compound; space group; system; theory; work function [eV]; lab value
NbWMo2 intermetallic; F-43m, cubic; (110) slab, 4.5 Å thick; r2SCAN meta-GGA; 4.37; -
NbRu6Al5 intermetallic; Immm, orthorhombic; (001) slab, 12.7 Å thick; r2SCAN meta-GGA; 4.72; -
PbZr2C MAX phase (11-20); -; 8.4 Å thick; vdW-DF3-opt1; 3.72; -
Ni2Si (nickel silicide); -; film, in (100) orientation,, film thickness ~8 Å; DFT (PBEsol); 4.85; -
BaMg2Au intermetallic; Cmcm, orthorhombic; (001) slab, 16.8 Å thick; r2SCAN meta-GGA; 3.20; -
LaYPdCu intermetallic; F-43m, cubic; (110) slab, 5.0 Å thick; r2SCAN meta-GGA; 2.67; -
Rh5Al; -; (101) film, about 11 Å thick ({331} on the underlying cubic axes), with Cu for the outermost Rh; HSEsol; 4.57; -
La3Pt2NiSn3 intermetallic; P-62m, hexagonal; (10-10) slab, 6.6 Å thick; HSE06 hybrid DFT; 2.68; -
LaRhSi2 (lanthanum rhodium silicide); Cmcm, orthorhombic; (001) slab, 8.4 Å thick; SOGGA; 3.84; -
ZrNiSi2 (zirconium nickel silicide); Cmcm, orthorhombic; (001) slab, 9.6 Å thick; BEEF-vdW; 4.67; -
WRu4Al3 intermetallic; I4/mmm, tetragonal; (100) slab, 6.4 Å thick; r2SCAN+SOC; 4.88; -
Ni2AgIn2 intermetallic; P3m1, trigonal; (11-20) slab, 6.4 Å thick; DFT-LDA; 4.70; -
NbTa2CN2 (11-20); P3m1, trigonal; 5.9 Å thick; r2SCAN meta-GGA; 4.38; -
TaNb2Mo3 intermetallic; Cmmm, orthorhombic; (010) slab, 4.6 Å thick; HISS+SOC; 4.73; -
BaSr intermetallic; -; film, in (001) orientation,, thickness ≈ 10 Å, La substituted for the outermost Ba; BEEF-vdW; 2.83; -
Rh3CuZn2 intermetallic; Cmmm, orthorhombic; (010) slab, 6.3 Å thick; DFT (PBEsol); 5.04; -
Hf2ZrNbN3 (hafnium zirconium niobium nitride); R3m, rhombohedral; (11-20) slab, 4.8 Å thick; BEEF-vdW; 3.60; -
IrPt2 intermetallic; P-3m1, trigonal; (10-10) slab, 16.7 Å thick; r2SCAN meta-GGA; 5.51; -
RhNiP (rhodium nickel phosphide); P-62m, hexagonal; (10-10) slab, 5.1 Å thick; HSE06 hybrid DFT; 4.93; -
In4Sn5 intermetallic; C2/m, monoclinic; (010) slab, 4.8 Å thick; HSE06 hybrid DFT; 4.40; -
Pt2AgTe3; P-3m1; (0001) surface, 15.5 Å film; MS-PBEl; 4.53; -
Ga2GeBi (110); I-42d, tetragonal; 4.2 Å thick; r2SCAN meta-GGA; 4.26; -
Zr5In3 intermetallic; Fmmm, orthorhombic; (110) slab, 7.6 Å thick; DFT (PBEsol); 4.22; -
V3GaC (vanadium gallium carbide); Cmcm, orthorhombic; (110) slab, 5.7 Å thick; HSE06 hybrid DFT; 3.51; -
rutile WO2 (101); P4_2/mnm, tetragonal; 4.7 Å thick; OFR2; 3.87; WO2 (P21/c): work function = 4.95 eV
Zr3N2 (zirconium nitride); Immm, orthorhombic; (100) slab, 9.8 Å thick; r2SCAN+SOC; 3.04; -
Nb8W intermetallic; I4/mmm, tetragonal; (110) slab, 6.9 Å thick; HSE06 hybrid DFT; 4.71; -
Zr4GaSnC2; P-6m2; (11-20) surface, 5.0 Å film; DFT-LDA; 3.68; -
V5Ru2Fe intermetallic; I4/mmm, tetragonal; (100) slab, 8.3 Å thick; HSE06 hybrid DFT; 4.84; -
Y4AuAl3 intermetallic; P4/mmm, tetragonal; (110) slab, 7.6 Å thick; DFT (PBEsol); 3.67; -
Hf2Pd2Au intermetallic; -; film, in (001) orientation,, approximately 10 Å thick, indexed in the ordered unit cell, with Cu on the outermost Au sites; DFT (PBEsol); 4.21; -
CaZnPtGe2 (calcium zinc platinum germanide); I-4m2, tetragonal; (100) slab, 4.2 Å thick; DFT (PBEsol); 3.72; -